Calculated properties

compound & symmetry & system & functional & result \\
\hline
Zr$_2$RhAuSn$_2$ & R3m & - & PW91 & average electron effective mass 0.99 m_e \\
ZrFe$_6$Ge$_6$ & P6/mmm & - & DFT (PBEsol) & magnetization M 0.6 μB/atom \\
CuCrOS & Pm & - & DFT (PBE) & magnetization M 0.0 μB/atom \\
CoNi$_3$Si$_8$ & Pmmm & -2% biaxial strain in the (001) plane & vdW-DF2 & DOS within ~0.4 eV of E$_F$ 0.201 states/eV per atom \\